Calculated properties

hexagonal Rb2Te2 in P-62m / r²SCAN+rVV10 and r²SCAN / highest thickness-shear piezoelectric coupling K² 0.1 % / maximum effective transverse piezoelectric coefficient e_31,f 0.03 C/m² / maximum energy harvesting figure of merit 0.02 GPa
rhombohedral BiAlO3 in R3c / r2SCAN / highest thickness-shear piezoelectric coupling K² 48.4 % / maximum effective transverse piezoelectric coefficient e_31,f 6.40 C/m² / maximum energy harvesting figure of merit 45.1 GPa
monoclinic Bi4Te5S in Cm / r²SCAN+rVV10 and r²SCAN / highest thickness-shear piezoelectric coupling K² 1.4 % / maximum effective transverse piezoelectric coefficient e_31,f 0.58 C/m² / maximum energy harvesting figure of merit 0.3 GPa
C4H6CuO5 in Pmn21 / r²SCAN+rVV10 and HSE06 / highest thickness-shear piezoelectric coupling K² 4.6 % / maximum effective transverse piezoelectric coefficient e_31,f 0.11 C/m² / maximum energy harvesting figure of merit 0.34 GPa
Mg2CdZn2S5 in I-4m2 / r2SCAN / highest thickness-shear piezoelectric coupling K² 3.3 % / maximum effective transverse piezoelectric coefficient e_31,f 0.29 C/m² / maximum energy harvesting figure of merit 1.2 GPa
tetragonal Al2AsP in P-4m2 / r2SCAN / highest thickness-shear piezoelectric coupling K² 0.0 % / maximum effective transverse piezoelectric coefficient e_31,f 0.03 C/m² / maximum energy harvesting figure of merit 0 GPa
rhombohedral MgZnTeSe in R3m / r²SCAN+rVV10 and r²SCAN / highest thickness-shear piezoelectric coupling K² 0.8 % / maximum effective transverse piezoelectric coefficient e_31,f 0.14 C/m² / maximum energy harvesting figure of merit 0.3 GPa
monoclinic Pb2TiO(SeO3)2ClF in P21 / r2SCAN / highest thickness-shear piezoelectric coupling K² 2.1 % / maximum effective transverse piezoelectric coefficient e_31,f 0.61 C/m² / maximum energy harvesting figure of merit 1.8 GPa